Simulation summary

Q: What does r²SCAN+rVV10 give for HBr adsorbed on β-Si3N4(0001) with 6.0 OH and 6.0 NH per nm² (coverage 0.67 per nm², intact) (remark: the surface is metastable, as it has a lower form)?
A: The net Bader charge on the adsorbate is -0.02 e and the vacuum level shift on adsorption is 0.06 eV.

Q: What does PBE0-D3(BJ)//ωB97X-D3(BJ) give for the gas-phase dissociation SnCl2(OMe2) → SnCl2 + Me2O (remark: not checked against measurements)?
A: The bond dissociation energy at 0 K is 0.70 eV.

Task: estimate the harmonic transition-state theory on RPBE//rev-vdW-DF2 result for the formation of Ta(HF)NF4* from Ta(NH)F5* on the N-terminated (10-11) facet of ε-phase TaN (remark: a lower path, on which other bonds change too, may exist; the barrier may be far too high, as the path may not begin at the reactant's lowest pose; only an estimate, as no saddle converged).
Answer: log10 of the forward rate constant in s⁻¹ (200 °C) -4.1, log10 of the forward rate constant in s⁻¹ (300 °C) -1.0, log10 of the forward rate constant in s⁻¹ (400 °C) 1.3 and log10 of the backward rate constant in s⁻¹ (300 °C) 4.7

Q: What does LAK on r²SCAN geometries give for an O atom (bonded to 2 Ga and 1 Zn; 2.82 Å from the defect) (the higher in coupling of 2 such) at an O vacancy holding one H (charge -1; as H on metal; the missing O was bonded to 2 Ga and 1 Zn; nearest metals Ga at 1.6 Å, Zn at 1.6 Å, Ga at 1.9 Å, Zn at 3.6 Å and Ga at 3.8 Å) in InGaZnO4 in the amorphous phase (remark: such values missed their lab check; a learned potential made the glass; metals trap two of the electrons, and in HSE06 such forms are almost never as stable as charge +1; includes a lasting rearrangement of the glass)?
A: The quadrupole coupling C_Q of ¹⁷O is 4.68 MHz.

Q: What does PBEsol ΔSCF on r²SCAN+rVV10 geometries give for a C atom (bonded to 2 H, C and Al; C-C 1.54 Å, C-Al 1.98 Å) of intact adsorbed AlEt3 on clean monoclinic HfO2(-111) surface (coverage 0.76 per nm²) (remark: its lab check passed, but had no case like this)?
A: The core-level C 1s binding energy (from the vacuum level of the adsorbate-free surface, calibrated to one measured line) is 288.25 eV.

Task: estimate the r²SCAN-D4//PBE0-D3(BJ) result for the gas-phase reaction AlMe2(OEt) → AlMe(OEt) + Me (remark: not checked against measurements).
Answer: bond dissociation enthalpy at 298 K 318.6 kJ/mol

Q: What does PBE0-D3(BJ)//ωB97X-D3(BJ) give for the gas-phase dissociation Si(nBu)F2 → SiF2 + nBu (remark: not checked against measurements)?
A: The bond dissociation energy at 0 K is 1.78 eV.

Task: estimate the harmonic transition-state theory on RPBE//rev-vdW-DF2 result for the reaction CHC* → C2* + H* on Al/Ir-terminated IrAl(110).
Answer: log10 of the forward rate constant in s⁻¹ (200 °C) 2.3, log10 of the forward rate constant in s⁻¹ (300 °C) 4.2, log10 of the forward rate constant in s⁻¹ (400 °C) 5.6 and log10 of the backward rate constant in s⁻¹ (300 °C, per site at unit coverages) 3.7

Q: What does ωB97M-V/SMD//B3LYP-D4 give for the wet-etch step in which NH3 in water breaks the Ge-O bond of the GeO2 cluster model Ge(OH)3-OGe(OH)3 (3 further explicit waters, etchant at 1 mol/L, associative path) (remark: this method missed its lab check)?
A: The Gibbs energy of the third intermediate relative to the separated reactants (adduct, 25 °C) is 34.9 kJ/mol, the Gibbs energy of the fourth transition state relative to the separated reactants (Ge-O breaks, 25 °C) is 36.5 kJ/mol and the Gibbs energy of the product complex relative to the separated reactants (25 °C) is 9.7 kJ/mol.

Q: What does r²SCAN+rVV10 give for 1,2-ethanedithiol adsorbed on clean W(110) (1.13 nm² cell)?
A: The molecular adsorption energy (negative if bound) is -3.15 eV.

Task: estimate the RPBE on rescaled r²SCAN geometries result for an additional F atom in a-Ta2N (mean over cells, without zero-point energy) (remark: not checked against measurements; a cell of the glass isn't fully settled; for H in metallic glasses such barriers are mostly above the measured ones; a learned potential made the glass).
Answer: activation energy of permeation (per atom, from F2 gas) -0.54 eV

Q: What does ωB97M-V//ωB97X-D3(BJ) give for the gas-phase dissociation YO⁺ → Y⁺ + O (remark: not checked against measurements; a ground state's spin is unsure; spin-contaminated)?
A: The dissociation energy at 0 K is 7.09 eV.

Task: estimate the DFT (r2SCAN) result for an O atom (bonded to 2 In and 2 Zn; 3.05 Å from the defect) at an O vacancy (charge 0; the missing O was bonded to 1 In, 1 Ga and 2 Zn; nearest metals Ga at 1.7 Å, In at 1.9 Å, Zn at 2.0 Å, Zn at 2.6 Å and Ga at 2.8 Å) in In-Ga-Zn oxide (amorphous, 2:1:3 metal atomic ratio) (remark: not checked against measurements; a learned potential made the glass; it may ionize in a larger cell; with the core hole its sign may differ).
Answer: initial-state O 1s binding-energy shift (relative to its element's mean in the defect-free film) -0.59 eV and initial-state O 1s binding-energy shift (relative to the same atom without the defect) -0.14 eV

Q: What does B2GP-PLYP-D3(BJ)//ωB97X-D3(BJ) give for the gas-phase dissociative ionization e⁻ + Ru(C6H6)(chd) → Ru(C6H6)⁺ + chd + 2 e⁻ (chd: 1,3-cyclohexadiene) (remark: not checked against measurements)?
A: The thermochemical threshold energy at 0 K is 10.39 eV.

Task: estimate the ωB97M(2)//PBE0-D3(BJ) result for the gas-phase reaction MoCl4(NCMe)2 → MoCl3(NCMe)2 + Cl (NCMe: acetonitrile) (remark: a ground state's spin is unsure).
Answer: bond dissociation enthalpy at 298 K 284.5 kJ/mol

Q: What does B3LYP-D4/C-PCM give for the second transition state in the aqueous cleavage of the Si-N bond of Si(NHSiH3)F2-NHSiH3 (a cluster model of silicon nitride) by water (3 further explicit waters, in pure water, associative path; at this point: H transfer)?
A: The Si-N distance (bond to the leaving group) is 1.745 Å and the magnitude of the imaginary frequency is 221 cm-1.

Task: estimate the r²SCAN+rVV10 result for SiHCl3 adsorbed on clean silicon (100) surface with p(2×2) ordering of buckled dimers (1.18 nm² cell).
Answer: shortest distance from the molecule's Cl to the surface's Si 3.05 Å

Q: What does PBEsol (partly with r²SCAN force constants) + T-matrix and Boltzmann transport give for B_Ga in zinc blende gallium arsenide (space group F-43m) (neutral) (remark: the same calculation in r2SCAN missed its lab check)?
A: The threshold defect concentration (lowering the lattice thermal conductivity at 300 K by 10%) is 2.7e+19 cm⁻³ and the threshold defect concentration (lowering the lattice thermal conductivity at 300 K by 50%) is 4.4e+20 cm⁻³.

Task: estimate the TASK result for interstitial O atom in the vicinity of the a-Al2O3/a-InGa3Zn2O8 interface (1.6 Å into the amorphous InGa3Zn2O8 from interface 2, bonded to 1 O at charge +2, bonded to 2 Ga + 1 Zn at charge -2) (remark: one site in one model; includes a wider rearrangement of the stack; the same calculation in HSE06 missed its lab check).
Answer: effective correlation energy U (charge 0) 0.55 eV and effective correlation energy U (charge -1) -0.59 eV

Task: estimate the transition-state theory on r²SCAN+rVV10 result for one Ne atom in SiO2 glass (at one cell's bottleneck, in a ring of 9 Si and 9 O atoms, centred 2.22 Å from the nearest atom of the undisturbed glass, closest contact Ne to O 2.41 Å) (remark: not checked against measurements; a learned potential made the glass; uncertain by an order of magnitude or more).
Answer: log10 of the permeability in mol/(m s Pa) (that cell's, dilute gas, 25 °C) -19.0, log10 of the permeability in mol/(m s Pa) (that cell's, dilute gas, 200 °C) -17.0, log10 of the permeability in mol/(m s Pa) (that cell's, dilute gas, 400 °C) -16.0 and log10 of the permeability in mol/(m s Pa) (that cell's, dilute gas, 900 °C) -15.0

Task: estimate the RPBE on r²SCAN+rVV10 geometries result for lone Au atom on a substrate-free pristine 1T-HfSe2 single layer (remark: not checked against measurements).
Answer: barrier to pass through the sheet from where it lands 1.65 eV and barrier to pass through the sheet from its deepest site 1.67 eV

Task: estimate the r²SCAN+rVV10 result for the etch step *Mo + *I → MoI(g) (the Mo is an adatom, and takes I from the terrace) on Mo(110) with 0.9 I/nm² on the terrace (1.12 nm² cell) (remark: not checked against measurements).
Answer: activation barrier 0.29 eV and reverse barrier (from the adsorbed products) 0.14 eV

Task: estimate the r²SCAN + spin-orbit coupling result for cubic BaIrP (space group P213) (r2SCAN structure).
Answer: mean Fermi velocity 4.06 ×10⁵ m/s

Task: estimate the HSE06 on r²SCAN geometries result for an O atom (bonded to 2 Ga and 1 Zn at 1.83 to 1.93 Å) in a-GaZnO (Ga:Zn = 2:1) (defect-free, quenched sample 2) (remark: such values missed their lab check; a learned potential made the glass).
Answer: quadrupole coupling C_Q of ¹⁷O 4.70 MHz